Calculated properties

We ran rev-vdW-DF2 on one Si dopant at a first-layer Rh lattice site of the Rh(110) slab and found that its vertical position of Si above the clean surface's outermost atoms is -0.20 angstrom, its Si displacement from the ideal lattice site is 0.20 angstrom, its closest silicon–rhodium contact distance is 2.43 angstrom, its q_Bader(Si) is 0.62 e and its greatest distance moved by a host atom is 0.07 angstrom.

We ran PBEsol + Boltzmann transport with a constant mean free path on Mo6LuSe8 [R-3] (relaxed using the r2SCAN functional) (remark: not checked against measurements) and found that its three-axis average of the transverse orbital MR at a field-mean free path product of 100 T nm is 1.8 %, its three-axis average of the transverse orbital MR at a field-mean free path product of 1000 T nm is 45 %, its three-axis-averaged longitudinal orbital magnetoresistance at Bλ = 100 T·nm is 0.80 % and its three-axis-averaged longitudinal orbital magnetoresistance at Bλ = 1000 T·nm is 28 %.